Within DFT (r2SCAN), the (20$\bar{2}$1) surface plane of TiTcSi (P$\bar{6}$2m) is found to have a work function φ of 4.25 eV.
Within DFT (r2SCAN), the (001) surface plane of ZrAu$_4$Al$_2$ (I4/mmm) is found to have a specific surface energy of 1.06 J m⁻².
Ba2MgGe2O7 (P-421m) (face: (0 0 1)) was studied in a search for surface states (r²SCAN), where its theoretical intrusion of filled surface bands into the bulk gap equals 0.08 eV.
The (10$\bar{1}$1) surface plane of InTe$_2$ (P$\bar{3}$m1) was studied in rev-vdW-DF2, where its work function φ equals 5.11 eV.
Within r²SCAN+rVV10, the (100) surface plane of C$_3$AsN$_3$F$_8$ (C2/c) is found to have a specific surface energy of 0.15 J m⁻².
TiFeCoSi (R-3m) was studied in DFT (r2SCAN), where its compression modulus equals 210 GPa.
W10Re2GeSi (Pmma) was studied in DFT (r2SCAN), where its compression modulus equals 305 GPa.
Within DFT (r2SCAN), the (101) surface plane of Y$_5$Os$_4$Ge$_{10}$ (P4/mbm) is found to have a work function φ of 4.04 eV.